When a (001) surface slab of BaSnBi₂ (film thickness ~9 Å, plane indexed on the ordered lattice, As replacing the outermost Bi atoms) is calculated with DFT (PBEsol), the ⟨dNN⟩ is 2.956 angstrom and the distance from a substituted site to the nearest host atom in the film is 2.801 angstrom.